First-principles data

| Crystal | Space group | Theory | Remark | Result |
|---|---|---|---|---|
| VCoSe4 | No. 31 | r²SCAN+rVV10 | - | cell volume per atom 19.4 A^3/atom |
| NaYC2N4 | No. 60 | r2SCAN | - | m*_DOS (electrons) 3.6 m_e; effective density of states for electrons at T = 300 K 1.7e+20 cm⁻³; energy offset of the second conduction band from the first 0.00 eV; effective mass of holes 2.4 m_e; hole density-of-states effective mass 3.3 m_e; Nv at 300 K 1.5e+20 cm⁻³ |
| Nb2Hf2C3 | No. 12 | r2SCAN | metallic, and in good metals electrons carry most of the heat | electronic heat conductivity λe at 300 K by the Wiedemann–Franz–Lorenz law 35 W/(m·K); Pugh's ductility index (B/G) 1.49; speed of longitudinal sound waves 6.35 km/s; vt 3.78 km/s; mean acoustic wave velocity 4.18 km/s; Debye temperature 524 K; glass limit of κ_lat 1.4 W/(m·K) |
| VTi3C4 | No. 65 | r2SCAN | - | stiffness matrix element C44 200 GPa; stiffness matrix element C55 216 GPa; stiffness matrix element C66 201 GPa |
| Ir4MnLa2Ge3 | No. 115 | r2SCAN | - | unsigned on-site spin magnetic moment (Mn, w/ SOC) 3.62 μ_B |
| Ga4AuTi5 | No. 123 | r2SCAN | - | d ln μ/d ln V of the magnetic moment μ 3.47; bulk modulus under hydrostatic loading 129 GPa |
| RhNi4Cr | No. 2 | r2SCAN | - | largest magnetic moment from the spin density integrated over an atomic sphere 2.58 μ_B |
| Pt4Ni3Mo2 | No. 12 | r2SCAN | - | DOS at the Fermi level 0.57 per eV per atom |
| BiCdCaSrAs | No. 36 | r²SCAN+rVV10 | - | energy above hull (E_hull) 0.0 meV atom⁻¹; cohesive energy per atom 3.23 eV/atom; mass density 5.95 g/cm³; formation energy with SOC -1.003 eV/atom |
| Bi3ScBa | No. 57 | r²SCAN+rVV10 | - | number of electrons in occupied 5p states per Ba atom 6.0; centre of gravity of the occupied Ba 5p states with respect to the Fermi energy -13.72 eV; number of electrons in occupied 3d states per Sc atom 1.8; centre of gravity of the occupied Sc 3d states with respect to the Fermi energy -1.65 eV; number of electrons in occupied 6s states per Bi atom 1.8; centre of gravity of the occupied Bi 6s states with respect to the Fermi energy -10.57 eV |
| Au2TiMg | No. 47 | r2SCAN | - | mean atoms-in-molecules (AIM) basin volume for Mg 5.7 Å³; mean atoms-in-molecules (AIM) basin volume for Ti 10.6 Å³; mean atoms-in-molecules (AIM) basin volume for Au 26.2 Å³ |
| Nb5Ti | No. 65 | r2SCAN | - | absorption cross section per unit volume of a small sphere in water from 400 to 700 nm 14 μm²/μm³; absorption cross section per unit volume of a small sphere in water from 700 to 1350 nm 3.7 μm²/μm³ |
| Pd8ScSb2 | No. 12 | r2SCAN | - | bare plasma frequency ωpl 3.18 eV; √⟨v_F²⟩ 4.28 ×10⁵ m/s; ρ0λ product 22.3 ×10⁻¹⁶ Ω m²; lowest plasma frequency ωp 2.66 eV; ωp,max 3.48 eV; resistivity scaling figure of merit ρλ for the best axis 18.6 ×10⁻¹⁶ Ω m² |
| Zn4AuLa5 | No. 123 | r2SCAN | - | bare plasma frequency ωpl 3.93 eV; √⟨v_F²⟩ 4.19 ×10⁵ m/s; ρ0λ product 16.2 ×10⁻¹⁶ Ω m²; lowest plasma frequency ωp 3.30 eV; ωp,max 4.21 eV; resistivity scaling figure of merit ρλ for the best axis 14.4 ×10⁻¹⁶ Ω m² |
| CuPtSbO6 | C2/c | r²SCAN+U | - | formation enthalpy -0.96 eV/atom |
| Au2Pd3Ca | No. 191 | r2SCAN | - | bare plasma frequency ωpl 4.48 eV; √⟨v_F²⟩ 5.64 ×10⁵ m/s; ρ0λ product 15.5 ×10⁻¹⁶ Ω m²; lowest plasma frequency ωp 3.82 eV; ωp,max 5.58 eV; resistivity scaling figure of merit ρλ for the best axis 11.9 ×10⁻¹⁶ Ω m² |